| crystal | symmetry | system | method | remark | result |
|---|---|---|---|---|---|
| lanthanum nickel tin hydride (LaNiSnH<sub>2</sub>) | #194 | (11-20)-oriented surface, 8.9 Å thick film | DFT (PBE) | - | film thickness t from the outermost nuclear positions 7.200 Å; shortest nearest-neighbor distance 1.592 Å |
| wurtzite beryllium selenide | - | (11-20)-oriented surface, 14.6 Å thick film | HSE03 | - | valence band maximum below the vacuum level 6.42 eV |
| tungsten molybdenum silicide (W<sub>3</sub>Mo<sub>2</sub>Si<sub>10</sub>) | #12 | (100)-oriented surface, 8.3 Å thick film | rVV10 | doubtful: it includes the strain energy of another functional's geometry | E<sub>surf</sub> 2.50 J/m2 |
| intermetallic HfZrMo<sub>4</sub> | #216 | neutral C at an interstitial site, supercell of 24 atoms | DFT (PBE) | - | greatest distance moved by any host atom 0.525 Å |
| Mg3Ni20B6 | Fm-3m | neutral Ni interstitial, 29-atom cell | DFT (r2SCAN) | doubtful | N(E) within ~0.4 eV of E<sub>F</sub> 0.627 states/eV per atom |
| intermetallic LaGa<sub>2</sub> | #191 | (11-20)-oriented surface, 10.7 Å thick film | DFT (PBE) | - | work function φ 3.58 eV |
| intermetallic Pt<sub>3</sub>NiAl<sub>6</sub> | #156 | (11-20)-oriented surface, 4.2 Å thick film | DFT (PBEsol) | - | E<sub>surf</sub> 1.67 J/m2 |
| Hf<sub>3</sub>ZrS<sub>5</sub>Se<sub>3</sub> | #8 | neutral antisite Zr on the Hf sublattice (next to 5 S and 1 Se), 24 atoms per supercell, pure elements as reference | SevenNet-l3i5+D3(BJ) (machine-learned potential) | - | energy of formation 0.20 eV |
| Hf3S5Se | P3m1 | Ta substituting for Hf (site 3 of 3), 1 in 12 | DFT (PBEsol) | - | theoretical E<sub>gap</sub> (HOMO-LUMO) 0.000 eV |
| intermetallic Fe<sub>4</sub>Co | #166 | - | PET-OMat-S (machine-learned potential) | - | V/N 10.4 A^3/atom |
| In<sub>2</sub>AlP<sub>2</sub>As | #156 | - | hybrid DFT (HSE06) | - | theoretical width of the largest electronic gap close to E<sub>F</sub> 1.274 eV; theoretical E<sub>gap</sub> (HOMO-LUMO) 1.274 eV |
| vanadium trichloride | - | 2D form | hybrid DFT (HSE06) | - | theoretical bandgap 2.83 eV |